Computed values

tetragonal ZrSiO4 (I41/amd), P–P complex (P(Si)–P(Si)), charge +1, spin 1/2, about Cs symmetry, nucleus: P with 4 O at 1.53 to 1.55 Å, part of the defect, 3.02 Å from the atom with the most spin
functional: DD-PBE0 on HSE06 geometries
remark: this charge is never the stable one; the isotropic part lacks core polarization
isotropic hfcc a(³¹P): 0.43 MHz
dipolar ³¹P hyperfine coupling T (A∥ = A_iso + 2T): 0.85 MHz

diamond cubic Si (Fd-3m), Ni–Al complex (Ni(i)–Al(Si)), spin state with total moment 1 μB for defect charge 0 and 0 μB for defect charge -1
functional: HISS
mass-weighted displacement ΔQ between charge states 0 and -1: 2.07 amu^½ Å
largest atom displacement on changing charge state, 0/-1: 0.24 Å

compacted amorphous SiO2, reaction Si-O + NH3 → Si-NH2 + H-O of one molecule with one Si-O bond, one bond selected for low ETS, r = 1.64 Å, CN(attacked Si) = 4 O, CN(leaving O) = 2 Si, θ(Si–O–Si) = 122°
functional: r2SCAN on r2SCAN+rVV10 geometries
remark: the same calculation in r2SCAN+rVV10 missed its lab check on reaction energies; the glass is a bond-switching model
energy change on reaction, starting from the free gas and the gas-free glass (negative when favoured): 0.21 eV

ZrAl (Cmcm), interstitial N next to a vacancy of Zr
functional: r²SCAN
remark: not checked against measurements; only metastable, as the same atoms are lower as a pair
formation energy relative to the most stable N site in the extreme Zr-rich limit, where a native defect has zero formation energy: 3.93 eV
formation energy relative to the most stable N site in the extreme Al-rich limit, where a native defect has zero formation energy: 2.59 eV
formation energy above that of the most favorable N site, for chemical potentials at the middle of their allowed range: 3.26 eV

aqueous conversion of [Ni(H2PO4)3(H2O)3]⁻ (octahedral, triplet, ligand bound by 3 phosphoryl O, protonated at phosphoryl O ×6) to [Ni(H2PO4)3(H2O)2]⁻ (octahedral, triplet, ligand bound by 4 phosphoryl O, protonated at phosphoryl O ×6), balanced by liquid water; ligand, in any protonation state: phosphate
functional: ωB97M-V/SMD//B3LYP-D4 with no outer waters
remark: not checked against measurements
change in standard Gibbs free energy at 25 °C: 15.9 kJ mol⁻¹

4H-SiC(000-1) slab whose top-layer C atoms are each capped with a single H, etch step (*Si)3CH + NF2(g) → (*Si)3C• + NHF2(g) (NF2• taking H), cell area 0.98 nm²
functional: RPBE//r2SCAN+rVV10
remark: r2SCAN+rVV10 missed its lab check on barriers; on the hexagonally stacked one of this polytype's two terraces; semilocal DFT tends to lower or remove radicals' barriers
activation energy Ea with respect to the adsorbed reactant state: 0.92 eV
transition-state energy minus the sum of the isolated reactant energies: 0.96 eV
overall reaction barrier, taken as the greatest climb from any state to a later one on the energy profile including desorption: 1.06 eV

the gas-phase protolysis Rh(NH2)2F4 + NH3 → Rh(NH2)3F3 + HF
functional: ωB97X-D3(BJ)
length of the new hydrogen–fluorine bond in the second reaction product: 0.93 Å
Mayer bond order between the newly bonded H and F atoms in the second product: 0.97

Rh(111) (clean), band of the Mo-O stretch of O bonded to Mo and Rh (one mode per cell) at the reacting site after the step MoO2Cl* → MoO2* + Cl* (earlier: MoO2Cl2 dissociates at its bond to Cl), 1.0 nm² surface cell
functional: GGA-PBEsol
remark: such values missed their lab check in r2SCAN+rVV10; the product may have lower forms
wave number (harmonic): 767 cm⁻¹

pre-reaction adduct of SnCl2 and (CH3)3CNH2 on the gas-phase protolysis path yielding Sn((CH3)3CNH)Cl + HCl, spin singlet
functional: r2SCAN-D4//ωB97X-D3(BJ)
remark: not checked against measurements
enthalpy relative to the separated reactants at 298 K: -109.9 kJ mol⁻¹

reaction NiCp(NO)* → Ni(cyclo[CCHCHCHCH])(NO)* + H* on Ni-terminated δ-Ni2Si(100) (axes b < a < c) precovered with 15.3 Si per nm², supercell area of 1.05 nm²
functional: harmonic transition-state theory on r2SCAN+rVV10//rev-vdW-DF2
remark: the same calculation in rev-vdW-DF2 missed its lab check on clean surfaces' barriers; a lower path, on which other bonds change too, may exist
log10 k_fwd (s⁻¹) at 200 °C: -10.6
log10 k_fwd (s⁻¹) at 300 °C: -6.5
log10 k_fwd (s⁻¹) at 400 °C: -3.7
log10 of the reactive sticking coefficient at 300 °C: -0.3

AlAs (F-43m) with O on 6.25% of the As sites (1.4×10²¹ cm⁻³), periodic array of neutral dopants, at the undoped r2SCAN lattice, site symmetry 3m, no spin-orbit coupling
functional: HSE06 on r2SCAN geometries
remark: not checked against measurements
O character at the bottom of the conduction band: 0.6 %
conduction band edge spin splitting (minority minus majority): 0.052 eV

amorphous In2O3, O atom (neighbours In at 2.14 Å (which has 5 O), In at 2.21 Å (6 O), In at 2.37 Å (6 O), In at 2.46 Å (5 O), In at 2.65 Å (4 O); 2.51 Å from the defect) at an O vacancy holding one H (charge 0; as H on metal; the missing O was bonded to 4 In; nearest metals In at 2.4 Å, In at 2.5 Å, In at 2.5 Å, In at 2.5 Å and In at 2.6 Å)
functional: r²SCAN
remark: a learned potential made the glass; it may ionize in a larger cell; this form is never the stable one in HSE06
s-projected atomic spin population (PAW sphere): 0.006 electrons
p-orbital spin population in the atom's PAW sphere: 0.083 electrons

CO adsorbed on Ru/Si-terminated CsCl-type RuSi(110) precovered with 8.2 SiCl per nm², supercell area of 0.97 nm²
functional: RPBE//rev-vdW-DF2
remark: the same calculation in rev-vdW-DF2 missed its lab check on clean surfaces; the layer rearranges into a lower form than its reference; the search may have missed a lower arrangement of the layer; the layer is metastable
adsorption energy E_ads (negative = bound): -0.09 eV
shift in adsorption energy vs. the clean surface (positive if weaker): 1.31 eV

non-crystalline In–Ga–Zn oxide with [In]:[Ga]:[Zn] = 1:1:2, O atom (bonded to 3 In; to 2 In and 1 Zn without the defect; 3.77 Å from the defect) at an O vacancy (charge +2; the missing O was bonded to 1 Ga and 2 Zn; nearest metals Zn at 2.4 Å, Zn at 2.5 Å, Ga at 3.0 Å, Zn at 3.1 Å and Ga at 3.3 Å)
functional: LAK on r2SCAN geometries
remark: such values missed their lab check; a learned potential made the glass
oxygen-17 quadrupolar coupling C_Q: 4.02 MHz

Si-on-Hf substitution near the interface between an orthorhombic Hf0.5Zr0.5O2(100) overlayer and amorphous SiO2, depth 6.3 Å in o-Hf0.5Zr0.5O2 (from interface 1), 7-fold O-coordinated site
functional: HSE
remark: one site in one model
M_tot (spin) for charge state 0: 0.00 Bohr magnetons
shortest bond length of the Si atom, to O, charge state 0: 1.652 Å
atomic charge of Si in the intrinsic atomic orbital basis, charge state 0: 1.68 e

an extra In atom in amorphous Ru80P20, relaxed from the largest voids, mean over sites
functional: RPBE on r2SCAN geometries
remark: not checked against measurements; a learned potential made the glass
dissolution energy relative to bulk In: 1.38 eV

non-crystalline In–Ga–Zn oxide with [In]:[Ga]:[Zn] = 2:3:1, In atom (bonded to 5 O at 2.05 to 2.11 Å), defect-free, melt-quenched sample 6
functional: HSE06 on r2SCAN geometries
remark: such values missed their lab check, which had only other elements; a learned potential made the glass
¹¹⁵In quadrupolar coupling constant C_Q: 212 MHz

isolated slab with 8 metal-atom layers built from bulk ferroelectric Pca21 ZrO2 in the (011) orientation, polar axis: c, biaxial strain: -3%, adsorbates: none
functional: one-shot HSE06 on r2SCAN+rVV10 orbitals and geometries
remark: not checked against measurements; it may have no barrier to the lower form; only metastable; the k-mesh can miss a band edge
IP of the P+ surface: 5.82 eV
IE of the P⁻ face: 7.10 eV
electron affinity of the positive polar surface: 2.77 eV
electron affinity (EA) on the face with negative polarisation charge: 4.05 eV
calculated band gap (counting any surface states): 3.05 eV

(-111)-oriented β-ZrF4 surface, reaction ZrH3* + F* + H2(g) → ZrH4* + HF(g) at a top Zr atom (originally bonded to 6 F), 1.80 nm² supercell
functional: ωB97M-V//r2SCAN+rVV10
remark: not checked against measurements
ΔE_uptake of the ligand: 1.46 eV

bare Ru(0001), N atom (bonded to 2 C and Hf, and to Ru of the surface; one of 3 alike) of intact adsorbed HfCp(NMe2)3, coverage 0.99 per nm²
functional: PBEsol ΔSCF on r2SCAN+rVV10 geometries
remark: not checked against measurements
core-level N 1s binding-energy shift (relative to N bonded to 2 C and Hf in gaseous HfCp(NMe2)3, a mean over 3 such atoms, after adding the adsorbate-free surface's work function): 1.19 eV

zinc blende GaAs, S–Ga complex (S(As)–Ga(As)), charge +1, Cs symmetry, atom: the defect's S, with 4 Ga as neighbours
functional: PBEsol at r2SCAN's lattice
remark: the ground state's spin is unsure
highest local vibrational mode (LVM) frequency with only this atom allowed to move (64-site supercell, single-k-point sampling): 248 cm⁻¹

rearranged form of bare monoclinic HfO2(001), then modified (added HCl: 5.7 per nm²), recoil ejection of HfCl2 from the surface, 10.75 eV recoil along the outward surface normal applied to HfCl2 as a unit, bridging ligands included, 5 Hf-O and 1 Cl-Hf surface bonds, Hf 2.20 Å beneath the topmost atom, 1.06 nm² supercell, T = 0 K, single MD trajectory, fragment taken as the kicked atoms with any ligands carried along, less any that detached
functional: r2SCAN molecular dynamics
remark: may be off, as the trajectory didn't conserve energy well
departing fragment's kinetic energy normal to the surface at 317.39 fs: 0.09 eV
departing fragment's kinetic energy normal to the surface at 498.89 fs: 0.35 eV
departing fragment's kinetic energy normal to the surface at 601.79 fs: 0.26 eV

a-InGaO (In:Ga = 2:1), Ga atom (bonded to 5 O at 1.87 to 2.03 Å), defect-free, melt-quenched sample 5
functional: r²SCAN
remark: such values missed their lab check; a learned potential made the glass
⁷¹Ga quadrupolar coupling constant C_Q: -20.1 MHz
quadrupolar asymmetry parameter ηQ: 0.78

Ir(111) (clean surface), C atom (bonded to O and Co, and to Ir of the surface; one of 3 alike) of intact adsorbed Co(CO)3(NO), adsorbate coverage of 0.98 per nm²
functional: PBEsol ΔSCF on r2SCAN+rVV10 geometries
remark: not checked against measurements; at best metastable, as a reacted form is lower
C 1s BE shift (adsorbate-free surface WF added, ref. C bound to O and Co in Co(CO)3(NO) gas): -2.19 eV

transition state of the gas-phase ligand exchange Pt(CH3)3Cp + Al(CH3)3 → Pt(CH3)4 + Al(CH3)2Cp, reaction path with 2S+1 = 1
functional: ωB97X-D3(BJ)
length of the developing aluminum–carbon bond: 2.41 Å
Mayer bond order between the bond-forming Al and C atoms: 0.31

(010) surface of fluorinated β-Ga2O3, 11.6 F atoms/nm², ligand transfer F* + SOCl2 → Cl* + SOFCl, which hands Cl to a top Ga atom (originally bonded to 3 F and 2 O), 1.37 nm² supercell
functional: ωB97M-V//r2SCAN+rVV10
remark: not checked against measurements; the surface is metastable, as it has a lower form
adsorption energy E_ads prior to reaction, with negative values for exothermic adsorption: -1.18 eV
energy of the separated products relative to the separated reactants: -0.40 eV
energy of the adsorbed products relative to the separated reactants, before desorption: -0.93 eV
reaction energy of the product desorption step: 0.54 eV
reaction energy from the separated reactants to the separated products, in the surface's lowest form found: -0.54 eV

the reaction PtCl2(CO)2* → PtCl2(CO)* + CO* on Si-terminated PtSi(011) (axes b < a < c) precovered with 15.8 Si per nm², 1.58 nm² cell
functional: r2SCAN+rVV10//rev-vdW-DF2
remark: the same calculation in rev-vdW-DF2 missed its lab check on clean surfaces' barriers; the search may have missed a lower arrangement of the layer; only an estimate, as no saddle converged
energy of the activated complex relative to the reactant in the gas phase: -0.99 eV

amorphous InGaZnO4, Ga atom (neighbours O at 1.81, 1.88, 1.90 and 2.16 Å; nearest metal Zn at 2.98 Å; 2.13 Å from the defect) at an O vacancy with one H 3.5 Å away (charge 0; as H on metal; the missing O was bonded to 1 In, 1 Ga and 2 Zn; the metals nearest to the vacant site are Zn at 1.6 Å, Ga at 2.1 Å, Zn at 2.2 Å, Zn at 2.2 Å and Zn at 3.6 Å)
functional: LAK on r2SCAN geometries
remark: not checked against measurements; a learned potential made the glass; the isotropic part lacks core polarization; this form is never the stable one in HSE06
Fermi contact term of the ⁶⁹Ga nucleus: 178 MHz
⁶⁹Ga hyperfine tensor principal component with the smallest absolute value: 141 MHz
⁶⁹Ga hyperfine coupling Ayy (intermediate-magnitude principal value): 144 MHz
gallium-69 principal hyperfine parameter A of largest magnitude: 249 MHz

wurtzite AlN (P63mc), Ga on Al's site next to Hf on Al's site, charge +1, atom: Ga with 4 N at 1.93 to 1.97 Å, part of the defect
functional: PBEsol ΔSCF on r2SCAN geometries
remark: such values missed their lab check, which had only other elements
Ga 2p core-level binding energy shift relative to substitutional Ga on the Al site in charge state 0: 0.55 eV

tetragonal IrO2 (P42/mnm), vacancy-mediated migration of Ge, Ir-substitutional, in a pair with V_Ir, rich limits at Δμi = 0 or zero vacancy formation energy, whichever is reached first, without other compounds
functional: r²SCAN
remark: this method missed its lab check; diffusion in real samples may be far faster
activation energy for diffusion including vacancy formation in the iridium-rich limit: 8.77 eV
activation energy for diffusion including vacancy formation in the oxygen-rich limit: 5.91 eV

rock salt PbSe (Fm-3m), Al interstitial defect
functional: HSE06 + a hydrogenic model with r2SCAN's band mass
remark: a lower state may be missing; spin-orbit coupling matters here, and is left out; this method missed its lab check
(+3/+2) triple donor level above the valence band: 0.72 eV
(+3/+2) triple donor level below the conduction band: 0.00 eV
(+2/+1) double donor level above the valence band: 0.72 eV
(+2/+1) double donor level below the conduction band: 0.00 eV
(+1/0) donor level above the valence band: 0.72 eV
(+1/0) donor level below the conduction band: 0.00 eV

amorphous In-Ga-Zn oxide (In:Ga:Zn = 3:1:2), O atom (of a hydroxyl; neighbours In at 2.12 Å (which has 5 O), In at 2.14 Å (5 O); H at 0.981 Å; 0.98 Å from the defect) at interstitial H (charge +1; as a hydroxyl; nearest metals In at 2.6 Å, In at 2.7 Å, In at 2.7 Å, Zn at 2.9 Å and Ga at 3.0 Å)
functional: r2SCAN with a full core hole
remark: such values missed their lab check; a learned potential made the glass; the structure isn't a minimum in HSE06
chemical shift of the O K absorption edge onset vs. the same atom with the defect absent: 1.88 eV
O K-edge XANES centroid shift (same atom, with defect minus without): 1.17 eV